First-principles data

Formula, System, Functional, Remark, Defect-induced shift in the O 1s binding energy of the same atom [eV]
non-crystalline Al2O3 on the (-201) plane of beta-phase Ga2O3, O atom (bonded to 3 Al at 1.77 to 1.83 Å; 3.6 Å from the defect's centre; 1.0 Å into the amorphous Al2O3 from the interface) at interstitial H (charge -1; 1.1 Å into the amorphous Al2O3 from the interface) in a stack, HSE06 ΔSCF, atoms' shifts narrowly missed their lab check; one small model of the interface; the glass has partly ordered, -0.24